| Crystal | Symmetry | System | Theory | Volume [Å³/atom] |
|---|---|---|---|---|
| Ir2In2B | Immm | at 3 GPa | MACE-MPA-0 (machine-learned potential) | 15.9 |